DFT results

r2SCAN with independent particles and HSE06's gap, at 1064 nm run on Li7Lu3Cu2As6 (space group P31m), gap: HSE06, wavelength: 1064, thickness: 500 finished: refractive index n (λ = 1064 nm) = 3.76, 1064 nm birefringence = 0.108